crystal & case & theory & QTAIM atomic charge of Ge in the ground state [e] & Δq$_{Bader}$(Ge) relative to the pristine bulk [e] \\
\hline
germanium & Zn$_{i}$, at the measured lattice, charge +2, atom: Ge with 4 Ge at 2.47 to 2.52 Å and 1 Zn at 2.56 Å, 2.6 Å from the defect & DFT-r2SCAN & -0.11 & -0.11 \\